DFT results

Sr4PtO6 (R-3c) / DFT (r2SCAN) / mean electron effective mass: 3.30 electron masses
MgFeRhPd (F-43m) / DFT (r2SCAN) / wavelength (dip in reflectance): 490 nm / reflectance (dip in reflectance): 52 %
hexagonal MnRb$_3$H$_8$ (P6$_3$mc, #186) / DFT (r2SCAN) / field gradient Vzz (Rb): 1.33 ×10²¹ V/m² / field gradient's asymmetry (Rb): 0.69 / quadrupole coupling size (Rb): 4.28 MHz / highest NQR line (Rb): 2.31 MHz / field gradient Vzz (Mn): -2.87 ×10²¹ V/m² / field gradient's asymmetry (Mn): 0.00
tetragonal CdLiPS$_4$ (I$\bar{4}$, #82) / DFT (r2SCAN) / formation energy: -0.8 eV per atom
Sm3ONSe2 (C2/m) / DFT (r2SCAN) / volume: 22 Å³ per atom
tetragonal Al$_2$TiZr (P4/mmm, #123) / DFT (r2SCAN) / states at the Fermi level per eV per atom of its element (Zr 4d): 0.96 / states at the Fermi level per eV per atom of its element (Ti 3d): 1.46 / states at the Fermi level per eV per atom of its element (Al 3p): 0.24
KCuScS3 (P21/m) / DFT (r2SCAN) / states at the Fermi level: 0.56 per eV per atom
monoclinic IrSrBa$_4$ (C2/c, #15) / DFT (r2SCAN) / volume: 53 Å³ per atom
tetragonal Cu$_2$Ti$_3$Zr (P4mm, #99) / DFT (r2SCAN) / nearest neighbours (Ti–Cu): 2.63 Å / nearest neighbours (Zr–Cu): 2.92 Å
rhombohedral Sc$_5$N$_4$ (R$\bar{3}$m, #166) / DFT (r2SCAN) / interband ε2 (0.5 eV): 33 / interband ε2 (0.75 eV): 24 / interband ε2 (1 eV): 25 / interband ε2 (1.25 eV): 10 / interband ε2 (1.5 eV): 10 / interband ε2 (2 eV): 3.1
triclinic C$_{13}$H$_{17}$N$_5$OS$_2$Zn (P$\bar{1}$, #2) / r2SCAN+rVV10 / electrons per atom (filled shells, N 2p): 3.8 / band centre from the valence band top (filled shells, N 2p): -4.12 eV / electrons per atom (filled shells, H 1s): 0.7 / band centre from the valence band top (filled shells, H 1s): -5.64 eV / electrons per atom (filled shells, S 3p): 4.3 / band centre from the valence band top (filled shells, S 3p): -1.65 eV
Rb3Sn4Br12 (Im-3) / r2SCAN+rVV10 / nearest neighbours (Sn–Br): 2.86 Å / nearest neighbours (Rb–Br): 3.53 Å
trigonal MoInBaF$_6$ (P$\bar{3}$, #147) / r2SCAN+U / nearest neighbours (Mo–F): 2.07 Å / nearest neighbours (In–F): 2.62 Å / nearest neighbours (Ba–F): 2.69 Å
hexagonal Ga$_3$Pd$_2$RhHf$_3$ (P$\bar{6}$, #174) / DFT (r2SCAN) / volume: 17 Å³ per atom
orthorhombic InIrY$_3$ (Fmmm, #69), 193Ir Mössbauer effect / DFT (r2SCAN) / isomer shift against Ir metal (Ir): 1.99 mm/s
monoclinic VBa$_2$CsCl$_8$ (P2/m, #10) / r2SCAN+U+rVV10 / formation energy: -2.3 eV per atom
Yb2Au (Pnma) / DFT (r2SCAN) / plasma frequency: 2.29 eV / rms Fermi velocity: 2.36 ×10⁵ m/s / resistivity times mean free path: 24.7 ×10⁻¹⁶ Ω m² / lowest plasma frequency: 1.85 eV / highest plasma frequency: 2.63 eV / resistivity times mean free path along best axis: 20.0 ×10⁻¹⁶ Ω m²
C13H15BrNO5Re (P-1) / r2SCAN+rVV10 / distance to the next valence band: 0.01 eV
HfZnAl (P-6m2) / DFT (r2SCAN) / shear modulus: 91.2 GPa / Young's modulus: 220 GPa / Poisson ratio: 0.20 / density: 8.88 g/cm³ / hydrostatic bulk modulus: 124 GPa / universal anisotropy index: 0.20
trigonal BaCsB$_3$O$_6$ (P321, #150) / DFT (r2SCAN) / volume: 16 Å³ per atom
Pt2ZnAl3 (Pmc21) / DFT (r2SCAN) / elastic constant (C11): 281 GPa / elastic constant (C12): 125 GPa / elastic constant (C13): 146 GPa / elastic constant (C22): 254 GPa / elastic constant (C23): 92.8 GPa / elastic constant (C33): 139 GPa
orthorhombic TiPO$_4$ (Pnma, #62) / r2SCAN+U / formation energy: -2.8 eV per atom
monoclinic EuKSiS$_4$ (P2$_1$, #4) / DFT (r2SCAN) / mean Bader basin volume (K): 22.4 Å³ / mean Bader basin volume (Eu): 18.1 Å³ / mean Bader basin volume (Si): 5.4 Å³ / mean Bader basin volume (S): 33.6 Å³
monoclinic Sn$_2$In$_8$Mg (C2/m, #12) / DFT (r2SCAN) / electrons per atom (filled shells, Sn 5p): 2.6 / band centre from the Fermi level (filled shells, Sn 5p): -2.96 eV
rhombohedral RaNi$_2$As$_2$O$_8$ (R$\bar{3}$, #148) / r2SCAN+U shifted to the HSE06 gap / onset of direct absorption at 1 per μm: 5.42 eV / computed onset above band gap: 0.64 eV / onset of direct absorption at 10 per μm: 5.65 eV / direct absorption at 589 nm: 0.00 per μm / efficiency of an ideal solar cell 0.5 μm thick by direct absorption: 0.0 %
monoclinic NpAc$_2$K$_3$S$_6$ (C2/m, #12) / r2SCAN+rVV10 / distance to the next valence band of its spin: 0.00 eV
rhombohedral Co$_{17}$Hf$_2$ (R$\bar{3}$m, #166) / DFT (r2SCAN) / nearest neighbours (Co–Co): 2.30 Å / nearest neighbours (Hf–Co): 2.83 Å
monoclinic Co$_2$SiP$_4$O$_{14}$ (C2/c, #15) / r2SCAN+U / net magnetic moment: 0.0 μB per atom
Ti2IrTe6 (C2/m) / r2SCAN+rVV10 / mean Bader basin volume (Ti): 10.8 Å³ / mean Bader basin volume (Ir): 19.8 Å³ / mean Bader basin volume (Te): 33.8 Å³
rhombohedral Mg$_2$CdBr$_6$·12H$_2$O (R$\bar{3}$, #148) / r2SCAN+rVV10 / field gradient Vzz (Mg): 0.012 ×10²¹ V/m² / field gradient's asymmetry (Mg): 0.00 / quadrupole coupling size (Mg): 0.060 MHz / highest NQR line (Mg): 0.018 MHz / field gradient Vzz (Cd): -0.57 ×10²¹ V/m² / field gradient's asymmetry (Cd): 0.00
orthorhombic NiCeGe$_2$ (Cmcm, #63) / DFT (r2SCAN) / log moment slope with log volume: 1.17 / hydrostatic bulk modulus: 96.1 GPa
trigonal Bi$_2$Pb$_2$Se$_2$S$_3$ (P$\bar{3}$m1, #164) / r2SCAN shifted to the HSE06 gap + SOC / computed onset above band gap: 0.19 eV / onset of direct absorption at 10 per μm: 1.34 eV / direct absorption at 589 nm: 32 per μm / efficiency of an ideal solar cell 0.5 μm thick by direct absorption: 6.0 %